DFT results

Q: What does MEAM (force field) give for MnCo (#187) (remark: without LO-TO splitting)?
A: The top zone-centre optical mode is 257 cm-1.